Simulation summary

Q: What does LDA give for CoIrSi4 (P4/mmm) (on the lattice of CoNiSi4)?
A: The density of states within about 0.2 eV of the Fermi level is 0.319 states/eV per atom.

Task: estimate the vdW-DF-C09 result for WOS (Cmmm).
Answer: density of states within about 0.2 eV of the Fermi level 0.403 states/eV per atom

Q: What does PBE give for orthorhombic CoNiGeSi (Pmm2, #25) (uniaxial strain ε = +2.4% along [001]) (remark: doubtful: it relaxed to a cell whose proportions differ from the given one's by over 8%)?
A: The density of states within about 0.2 eV of the Fermi level is 0.577 states/eV per atom, the mean Fermi velocity is 2.907 10⁵ m/s, the energy relative to the unstrained cell is 5.582 meV/atom and the uniaxial stress, positive in tension is 5.748 GPa.

Task: estimate the PBEsol result for InAlPSb (R3m).
Answer: density of states within about 0.2 eV of the Fermi level 0.076 states/eV per atom

Q: What does PBE give for hexagonal WSnS2Te2 (P-6m2, #187) (under 6 GPa pressure)?
A: The density of states within about 0.2 eV of the Fermi level is 0.371 states/eV per atom.

Q: What does PBEsol give for cubic InPb (Pm-3m, #221) (constrained to the LiPb lattice)?
A: The density of states within about 0.2 eV of the Fermi level is 0.430 states/eV per atom, the mean Fermi velocity is 14.58 10⁵ m/s, the elastic constant C11 is 127.3 GPa, the elastic constant C12 is 147.0 GPa and the elastic constant C44 is 49.73 GPa.

Q: What does PBE give for monoclinic Ni4SiGe3 (Pm, #6) (biaxially strained by +2% in the (010) plane)?
A: The density of states within about 0.2 eV of the Fermi level is 0.348 states/eV per atom and the mean in-plane stress, positive in tension is 1.780 GPa.

Q: What does revPBE give for Ti4CN3 (Pm-3m) (at 7.5 GPa)?
A: The density of states within about 0.2 eV of the Fermi level is 0.378 states/eV per atom.

Task: estimate the PBEsol result for cubic AgAu2Bi (F-43m, #216).
Answer: density of states within about 0.2 eV of the Fermi level 0.398 states/eV per atom and mean Fermi velocity 9.940 10⁵ m/s

Task: estimate the PBE result for cubic Pt7Ag (Fm-3m, #225).
Answer: density of states within about 0.2 eV of the Fermi level 1.312 states/eV per atom

Q: What does LAK give for rhombohedral RuCoSi4 (R-3m, #166) (under 20 GPa pressure) (remark: doubtful: the average over energy may be far from the value at the Fermi level itself, and can even change the other way)?
A: The density of states within about 0.2 eV of the Fermi level is 0.260 states/eV per atom.

Task: estimate the SCAN result for hexagonal FeTaS4 (P-6m2, #187).
Answer: density of states within about 0.2 eV of the Fermi level 0.441 states/eV per atom, spin polarisation near the Fermi level -32.54 % and largest spin moment on one atom 2.132 μB

Task: estimate the r²SCAN+rVV10 result for FeRu (P4/mmm) (+0.5% uniaxial strain along [100]) (remark: doubtful).
Answer: density of states within about 0.2 eV of the Fermi level 1.292 states/eV per atom, mean Fermi velocity 4.564 10⁵ m/s, energy relative to the unstrained cell 0.424 meV/atom and uniaxial stress, positive in tension 2.410 GPa

Q: What does r²SCAN+rVV10 give for L12 LaPd3 (Pm-3m, #221) (remark: doubtful)?
A: The density of states within about 0.2 eV of the Fermi level is 0.233 states/eV per atom.

Task: estimate the PBE result for trigonal MgSi2 (P-3m1, #164).
Answer: density of states within about 0.2 eV of the Fermi level 0.198 states/eV per atom and mean Fermi velocity 8.744 10⁵ m/s

Q: What does PBEsol give for orthorhombic CrS2 (Pnnm, #58) (remark: doubtful)?
A: The density of states within about 0.2 eV of the Fermi level is 0.415 states/eV per atom.